Calculated properties

- La6ZnGe (lanthanum zinc germanide) in I4/mmm: r²SCAN DOS at the Fermi level 0.78 per eV per atom
- Sc2CoNiAl intermetallic in Imm2: r²SCAN DOS at the Fermi level 0.68 per eV per atom
- SnSbP in Cm: r²SCAN+rVV10 DOS at the Fermi level 0.20 per eV per atom
- Y2Sc4Si3O2 in I4/mmm: r²SCAN DOS at the Fermi level 0.46 per eV per atom
- YHfAg4 in P4/mmm: r²SCAN DOS at the Fermi level 0.30 per eV per atom
- La2Cu4AuSn3 intermetallic in P-4m2: r²SCAN DOS at the Fermi level 0.44 per eV per atom
- Mg3In2Ga intermetallic in Cmmm: r²SCAN DOS at the Fermi level 0.37 per eV per atom
- InSn2Se3 (indium tin selenide) in I4/mmm: r²SCAN+rVV10 DOS at the Fermi level 0.23 per eV per atom